Calculations on C interstitial migration in iridium(IV) oxide (IrO2) (space group P42/mnm, no. 136) (C substitutional on an O site by kick-out in the ground state, highest saddle of 3D migration, C coordinated by 3 O) with DFT-r2SCAN yield a lower local-mode energy ħω_⊥ of carbon transverse to the path (frozen host) of 121 meV and a higher C vibrational frequency ħω normal to the jump path in a rigid host lattice of 129 meV.

With DFT-r2SCAN, we obtain for interstitial C (C(i)) in gold (Au) (space group Fm-3m, no. 225) (most favorable position, C 4-fold coordinated by Au) a C vibrational energy ħω (lowest of three modes, frozen host lattice) of 67 meV, an intermediate ħω of the three localized C modes in a rigid host lattice of 67 meV and an energy of the highest of the three local vibrational modes of C in a frozen host lattice of 67 meV.